According to r2SCAN+SOC, the point defect Se_C in V2AlC MAX phase (P63/mmc) (1 in 8) has a mean density of states in a window of roughly ±0.4 eV centred on E_F of 0.620 states/eV per atom.

At the GFN1-xTB (tight binding) level, AlIn2GaN4 (I-4) shows an elastic Debye temperature θ_D of 363.3 K.

At the GAM level, La2Y2Ge2O (I4/mmm) shows a mean density of states in a window of roughly ±0.4 eV centred on E_F of 0.971 states/eV per atom.

At the PET-OMat-S (machine-learned potential) level, ZrNiGe (Pnma) shows an average volume per atom of 15.7 Å3/atom.